DFT results

compound & space group & functional & result \\
\hline
TaHf2MoCo2 & Fmm2 & r2SCAN meta-GGA & density 13.17 g/cm³; mean distance to the nearest neighbour 2.589 Å; lattice constant a 5.069 Å; lattice constant b 8.672 Å; mean distance from the Hf site to its 15 nearest neighbours 3.000 Å \\
chalcopyrite ZnSnP2 & I-42d & HSE06 hybrid DFT & lowest optical phonon at the zone centre (negative if imaginary) 86.53 cm⁻¹ \\
HfCdCu2Se2Te2 & Fmm2, #42 & r2SCAN meta-GGA & energy of formation -0.56 eV/atom \\
MoNb2S6 & R-3 & rVV10 & lowest optical phonon at the zone centre (negative if imaginary) -100.7 cm⁻¹ \\